Simulation summary

4H-SiC, vanadium dopant on a silicon site adjacent to an interstitial hydrogen atom, 4H polytype, charge 0, spin 1, on the quasi-cubic site of Si, about Cs symmetry, nucleus: Si with 4 C at 1.84 to 1.89 Å, 3.12 Å from the atom with the most spin, mean of 2 alike / DFT-HSE06 (remark: the isotropic part lacks core polarization) / ²⁹Si A-tensor principal component of least magnitude: -5.17 MHz / median-magnitude eigenvalue of A(²⁹Si): -5.67 MHz / largest-magnitude principal value of the ²⁹Si hyperfine tensor: -7.25 MHz
O2 Ru1 (P4<sub>2</sub>/mnm, No. 136), fluorine trapped by the ruthenium vacancy, F next to 2 Ru and 2 O, host O displaced off the lattice sites, including the vacancy's formation, F taken from F2 gas, removed Ru referred to the pure element / PBEsol on rescaled r2SCAN geometries (remark: not checked against measurements; run without spin, though r2SCAN would give the crystal moments) / energy of solution ΔE<sub>sol</sub> (ZPE not included): 2.92 eV / dissolution energy with r2SCAN zero-point correction: 2.95 eV
Mo at the Σ27 (115)[1-10] symmetric tilt grain boundary in fcc Cu, substituting for Cu, 1.0 solute atoms per nm² / DFT-r2SCAN (remark: may depend on the cell's size; the functionals differ on the solute's moment) / μ(Mo solute): 1.08 μB
the aqueous cleavage of the Ge-Ge bond of Ge(GeH3)(OH)2-GeH3 (a cluster model of germanium) by OH⁻, 4 further explicit waters, etchant at 1 mol/L, associative path / ωB97M-V/SMD//B3LYP-D4 (remark: this method missed its lab check; ωB97M-V's barriers for Ge and SiGe are far above those from measured etch rates) / gas-phase electronic contribution to the activation free energy at 25 °C: -82.1 kJ mol⁻¹ / contribution of implicit solvation to the free energy of activation at 25 °C: 92.9 kJ mol⁻¹ / ΔZPE‡ at 25 °C: 0.2 kJ mol⁻¹ / thermal enthalpy component of the free energy barrier at 25 °C: -1.9 kJ mol⁻¹ / −TΔS‡ at 25 °C: 59.3 kJ mol⁻¹
α-cristobalite SiO<sub>2</sub>(101) slab with 4.9 single Si–OH groups per square nanometer of surface, reaction O-InEt2* + H2O → O-InEt(OH)* + C2H6 (co-reactant's ligand exchange; following O-H* + InEt3 → O-InEt2* + C2H6; the grafted In is bonded to one O and one OH of the surface), 1.63 nm² cell / r2SCAN+rVV10 / TS bond length of the new In-O bond: 2.18 Å / TS bond length of the new H-O bond: 1.49 Å / TS bond length of the new H-C bond: 1.39 Å / interatomic O-H distance at the TS for the shorter of two bonds that break: 1.03 Å / transition-state O-H bond length, longer of the two bonds broken: 1.28 Å / TS bond length of the scissile In-C bond: 2.35 Å
Al(Me-amd)(C<sub>2</sub>H<sub>5</sub>)<sub>2</sub> adsorbate on Al-terminated Ni<sub>2</sub>Al<sub>3</sub>(10-11), Me-amd: N,N'-dimethylacetamidinate / r2SCAN+rVV10//rev-vdW-DF2 (remark: the same calculation in rev-vdW-DF2 missed its lab check on binding energies) / adsorption free energy in the harmonic approximation at 200 °C and 10 Pa: -0.67 eV / adsorption free energy in the harmonic approximation at 300 °C and 10 Pa: -0.30 eV / adsorption free energy in the harmonic approximation at 400 °C and 10 Pa: 0.07 eV
H<sub>3</sub>PO<sub>4</sub> attack on a ScF<sub>2</sub>(H<sub>2</sub>O)-OSc(OH)<sub>2</sub>(H<sub>2</sub>O) cluster representing Sc<sub>2</sub>O<sub>3</sub> with Sc–O bond rupture in aqueous medium, 3 further explicit waters, etchant at 1 mol/L, a path on which the metal first binds the new group / B3LYP-D4/C-PCM (remark: this method missed its lab check; the metal has fewer neighbors than in many solids, so may react far more easily than its film; the metal may hold too few waters; ωB97M-V's barriers on metals are below measured ones; forms with a further bridge, which can be much lower, were left out) / Gibbs free energy increase at 25 °C between the two points that define the ωB97M-V barrier: 37.6 kJ mol⁻¹
Al (Fm-3m, No. 225), kink on the close-packed B-type step (triangular microfacet) on the (111) surface, unreconstructed, from the vicinal (17 19 9) surface with kinks 12.8 Å apart and terraces 8.2 Å wide / DFT-PBEsol (remark: the same calculation in r2SCAN+rVV10 missed its lab check; not converged with the slab's thickness or the k-mesh) / E<sub>kink</sub>: 67 meV / estimated mean separation of thermally excited kinks (25 °C, independent-kink approximation): 2.2 nm / estimated mean separation of thermally excited kinks (200 °C, independent-kink approximation): 1.0 nm / estimated mean separation of thermally excited kinks (400 °C, independent-kink approximation): 0.74 nm
the gas-phase dissociation Co(C2Me2)(CO)2(NO)⁻ → Co(C2Me2)(CO)2 + NO⁻, C2Me2: 2-butyne / ωB97M-V//ωB97X-D3(BJ) (remark: not checked against measurements; spin-contaminated) / ΔE<sub>diss</sub>(0 K): 1.62 eV
C (Fd-3m, No. 227), magnesium–hydrogen complex (Mg<sub>C</sub>–H<sub>i</sub>), charge 0, spin 1/2, about Cs symmetry, nucleus: C with 4 C at 1.50 to 1.55 Å, 2.33 Å from the atom with the most spin, mean of 2 alike / r2SCAN on HSE06 geometries / Voronoi atomic spin population ρ: 0.020 electrons
sapphire (Al<sub>2</sub>O<sub>3</sub>), interstitial platinum atom (Pt<sub>i</sub>), net spin 1 μB at charge -1 and 0 μB at charge -2, in a metastable form at charge -1 / HISS (remark: one charge is never the lowest (negative U); one vibration describes it poorly; such values missed their lab check) / dimensionless Huang–Rhys coupling constant S for the defect relaxing in charge state -1 from its charge -2 geometry: 47 / effective phonon energy at charge -1, -1/-2 configuration coordinate: 35 meV / dimensionless Huang–Rhys coupling constant S for the defect relaxing in charge state -2 from its charge -1 geometry: 55 / effective phonon energy at charge -2, -1/-2 configuration coordinate: 44 meV / emission bandwidth at 0 K for electron capture by a center of charge -1: 0.63 eV / full width at half maximum of the emission band at 0 K for hole capture at charge -2: 0.53 eV
glassy Ga<sub>2</sub>O<sub>3</sub>, O atom (bonded to 4 Ga; 2.84 Å from the defect) at interstitial H (charge +1; as a hydroxyl; nearest metals Ga at 2.5 Å, Ga at 2.5 Å, Ga at 2.7 Å, Ga at 2.9 Å and Ga at 3.1 Å) / DFT-r2SCAN (remark: such values missed their lab check; a learned potential made the glass) / ¹⁷O quadrupolar coupling constant C_Q: -1.20 MHz / asymmetry parameter of the nuclear quadrupole interaction: 0.57
amorphous phase of In-Ga-Zn-O with 2:3:1 cation stoichiometry, O atom (neighbours Ga at 1.94 Å (which has 4 O), Ga at 2.00 Å (4 O), In at 2.16 Å (6 O), In at 2.52 Å (6 O); 1.98 Å from the defect) at an O vacancy (charge 0; the missing O was bonded to 1 In and 2 Ga; nearest metals In at 1.6 Å, Ga at 1.8 Å, Ga at 2.1 Å, In at 2.9 Å and In at 3.6 Å) / HSE06 on r2SCAN geometries (remark: such values missed their lab check; a learned potential made the glass) / ¹⁷O quadrupolar coupling constant C_Q: -3.48 MHz / asymmetry parameter of the nuclear quadrupole interaction: 0.81
added oxygen atom in amorphous Ru<sub>50</sub>Ti<sub>50</sub>, in one cell, at the highest saddle of the easiest endless path, with nearby atoms Ti 2.01, Ti 2.05, Ru 2.08, Ti 2.13, Ru 2.31 Å away / DFT-r2SCAN (remark: a learned potential made the glass) / O Bader charge: -1.28 e / approximate partial volume of O: 6.4 Å^3 / maximum atomic displacement in the host (occurring for Ru): 0.96 Å
TiN(111) terminated by a full NH layer at the next N lattice sites, reaction N-TiCl3* + NH3 + NH3 → N-TiCl2(NH2)* + NH3·HCl (co-reactant's ligand exchange; following N-H* + TiCl4 → N-TiCl3* + HCl; the grafted Ti is bonded to one N and two NH of the surface), 0.93 nm² cell / RPBE//r2SCAN+rVV10 (remark: r2SCAN+rVV10 missed its lab check on barriers; a higher saddle may lie on the way; the saddle covers only a later part of the step; the saddle covers only part of the step; the saddle may be that of another motion) / forward reaction barrier from the adsorbed state: 0.51 eV / relative energy of the transition state (zero = separated reactants): 0.01 eV / reverse barrier from an intermediate: 0.39 eV
reaction Rh(acac)(cod)* + O* → Rh(cyclo[CH2CH2CHCHCH2CHCHCH])(acac)* + OH* on Rh(111) precovered with 5.1 O per nm², 1.57 nm² cell, acac: acetylacetonate, cod: 1,5-cyclooctadiene / optB88-vdW//rev-vdW-DF2 (remark: the same calculation in rev-vdW-DF2 missed its lab check on clean surfaces' barriers; the clean surface's cell may differ in width; it binds differently on the clean surface) / transition-state energy relative to that on the clean surface, both referenced to the gas phase: 0.69 eV
amorphous InGaZnO<sub>4</sub> surface with 6.9 OH nm⁻², etch step *Zn + *OH + HF(g) + NH3(g) → *Zn-F + H2O(g) + NH3(g) (HF turning OH into H2O, with NH3 as the proton's relay, with its F going to Zn), 1.16 nm² cell / r2SCAN+rVV10 (remark: not checked against measurements; a higher saddle may lie on the way; one patch of a glass that a learned potential made; the product is barely a minimum; the saddle covers only a later part of the step; the saddle covers only part of the step; the surface is metastable, as it has a lower form) / barrier for the reverse step, starting from the adsorbed products: 0.00 eV
the reaction CH3OH* + O* → CH3O* + OH* on Ru(10-15) precovered with 8.9 O per nm², 1.35 nm² cell / r2SCAN+rVV10//rev-vdW-DF2 (remark: the same calculation in rev-vdW-DF2 missed its lab check on clean surfaces' barriers; the layer rearranges into a higher form than its reference, and a lower one may exist; the search may have missed a lower arrangement of the layer) / reverse activation barrier from the separately adsorbed products: 0.39 eV / transition-state energy relative to that on the clean surface, both referenced to the gas phase: 0.78 eV
CH<sub>3</sub>OH* dissociating to CH<sub>3</sub>* + OH* on Mo(321) carrying 1.2 preadsorbed ethylbenzene per square nanometre, 1.67 nm² cell, PhEt: ethylbenzene / RPBE//rev-vdW-DF2 / reaction barrier measured from the adsorbed reactant: 0.90 eV / reverse activation barrier from the separately adsorbed products: 3.34 eV
fluorinated monoclinic HfO<sub>2</sub>(001) surface with 7.6 bridging F atoms per nm², surface Hf atom (bonded to 4 O and 2 F, and to C of the adsorbate; 1.1 Å below the adsorbate-free surface's top heavy atom) beside intact adsorbed CO, coverage 0.95 per nm² / HSE06 ΔSCF on r2SCAN+rVV10 geometries (remark: its lab check passed, but had no case like this; one of several forms of this termination; the surface is metastable, as it has a lower form; its calibration, in a metal, may not carry over; less sure for a transition metal in a compound) / Hf 4f7/2 core ionization energy (relative to the vacuum level of the surface with no adsorbate, calibrated using one experimental peak): 22.75 eV
inward hopping of P at the Si termination of PtSi(011), axes b < a < c, 1.3 P atoms/nm², from its most stable site on the surface to that up to 2.37 Å deep / rev-vdW-DF2 (remark: not checked against measurements; the saddle leads to a state with a displaced host atom) / overall activation energy (no ZPE): 2.72 eV / ZPE(TS) − ZPE(IS): 0 eV / rate prefactor ν at 300 °C: 2.5e+12 s⁻¹
monoclinic Hf<sub>0.5</sub>Zr<sub>0.5</sub>O<sub>2</sub>:Se (P21/c, Se on 1.56% of anion sites), stress-free, one quasi-random Hf16Zr16O63Se cell / r2SCAN+rVV10 (remark: not checked against measurements) / relative energy (polar Pca2_1 phase = 0): -45.5 meV per formula unit
Si–Si bond oxidation in SiH<sub>2</sub>(OH)-SiH<sub>3</sub> (Si cluster model) by aqueous ClO⁻, 3 further explicit waters, etchant at 1 mol/L, one-step oxidation / PBE0-D3(BJ)/SMD//B3LYP-D4 (remark: this method missed its lab check) / complexation free energy at 25 °C (reactant complex minus separated reactants): 15.1 kJ mol⁻¹ / Gibbs energy of the transition state relative to the separated reactants (2 Si-O bonds form, Si-Si breaks and O-Cl breaks, 25 °C): 41.3 kJ/mol / ΔG(separated reactants → product complex) at 25 °C: -473.4 kJ mol⁻¹
zircon-type HfSiO<sub>4</sub>, nickel dopant on a hafnium site (Ni<sub>Hf</sub>) / DD-RSH-CAM (remark: less sure for a partly filled d or f shell; this method missed its lab check) / (+1/+2) double donor level above the valence band: 1.23 eV / (+1/+2) double donor level below the conduction band: 7.66 eV / (−1/+1) transition level above the valence band: 2.09 eV / (−1/+1) transition level below the conduction band: 6.80 eV / (−2/−1) double acceptor level above the valence band: 2.30 eV / (−2/−1) double acceptor level below the conduction band: 6.59 eV
R3m-phase InGaZnO<sub>4</sub> doped on the O site at Br/(Br + O) = 6.25 at.% (3.1×10²¹ Br atoms/cm³), crystal with Ga and Zn in separate layers, periodic array of neutral dopants, site beside 1 Ga and 3 Zn, at the undoped r2SCAN lattice, site symmetry 3m, no spin-orbit coupling / DFT-r2SCAN (remark: the same calculation in HSE06 missed its lab check; the structure may be peculiar to so small a cell) / calculated shift in bandgap energy from the undoped to the doped crystal (host-like band edges): 0.242 eV
Zr(NEtMe)4 adsorbed on a free monolayer of WS2, coverage 0.72 per nm², intact / ωB97M-V//r2SCAN+rVV10 (remark: not checked against measurements) / electronic adsorption energy ΔE<sub>ads</sub>, exothermic negative: -1.04 eV
SiO2 on Si(001) under 1.5% biaxial tension, Si atom (bonded to 2 O at 1.62 to 1.66 Å and 2 Si at 2.37 to 2.42 Å; 3.8 Å from the defect's centre; 2.1 Å into the Si from the interface) at a Si vacancy (charge -1; spin moment 1 μB; 2.1 Å into the Si from the interface) in a stack / PBEsol ΔSCF on HSE06 geometries (remark: atoms' shifts narrowly missed their lab check; one small model of the interface; atoms move off their sites; the frozen core made Si's shifts 12% too large in test molecules) / Si 2p binding energy shift due to initial-state effects, relative to the line averaged over the silicon interior before the defect is introduced: 0.51 eV / Si 2p XPS shift, screening part (ref. average peak position inside defect-free silicon): 0.60 eV
gaseous WF5(NEtMe), name: (ethylmethylamido)pentafluorotungsten / G0W0@ωB97X-D3(BJ)//ωB97X-D3(BJ) (remark: not checked against measurements) / vertical ionization energy from occupied level 13 (counted from the HOMO, degenerate levels as one): 15.9 eV / vertical ionization energy from occupied level 14 (counted from the HOMO, degenerate levels as one): 16.3 eV / vertical ionization energy from occupied level 15 (counted from the HOMO, degenerate levels as one): 17.0 eV / vertical ionization energy from occupied level 16 (counted from the HOMO, degenerate levels as one): 17.2 eV / vertical ionization energy from occupied level 17 (counted from the HOMO, degenerate levels as one): 17.4 eV / vertical ionization energy from occupied level 18 (counted from the HOMO, degenerate levels as one): 17.7 eV
I-substituted ZnO (P63mc, O-site dopant fraction 1.39%, dopant density 5.9×10²⁰ cm⁻³), periodic array of neutral dopants, at the undoped r2SCAN lattice, no spin-orbit coupling / TASK on r2SCAN geometries (remark: the same calculation in HSE06 missed its lab check) / height of the Fermi level above the valence band top: 2.836 eV / blue shift of the absorption edge: 0.863 eV / conduction-electron optical mass m<sub>opt</sub>: 0.396 m₀ / unscreened plasma energy ħω_p: 1.43 eV
metathesis reaction Si(CH<sub>3</sub>)<sub>4</sub> + GeH<sub>4</sub> → SiH(CH<sub>3</sub>)<sub>3</sub> + GeH<sub>3</sub>CH<sub>3</sub> in the gas phase / ωB97X-D3(BJ) / length of the newly formed Si–H bond in the first product: 1.49 Å / BO_Mayer(Si–H) of the new bond in product 1: 0.94 / Hirshfeld charge q(Si) in the first product: 0.36 e / Ge-C distance (new bond, second product): 1.95 Å / Mayer bond order of the new Ge-C bond in the second product: 1.06 / Hirshfeld charge on Ge in the second product: 0.28 e
a single Sn adatom at a B step (with a triangular microfacet) of Ir(111) / DFT-PBEsol (remark: the same calculation in r2SCAN+rVV10 missed its lab check on metal adatoms) / adsorption energy at the base of the step, with respect to an isolated atom (negative means binding): -5.842 eV
aqueous cleavage of the Ge-Ge bond of GeH3-GeH3 (a cluster model of germanium) by water (helped by NH3), 3 further explicit waters, etchant at 1 mol/L, direct path with no adduct / PBE0-D3(BJ)/SMD//B3LYP-D4 (remark: this method missed its lab check) / complexation free energy at 25 °C (reactant complex minus separated reactants): 23.3 kJ mol⁻¹ / free-energy barrier from the infinitely separated reactants to the first TS at 25 °C (Ge–O bond formation, Ge–Ge bond rupture and H transfer): 120.9 kJ mol⁻¹ / intermediate free energy referenced to the free reactants (bond broken, entering group bonded to the centre, 25 °C): 109.1 kJ mol⁻¹ / free energy of the hydrogen-transfer transition state TS2 with respect to the isolated reactants at 25 °C: 127.5 kJ mol⁻¹ / ΔG(separated reactants → product complex) at 25 °C: 49.6 kJ mol⁻¹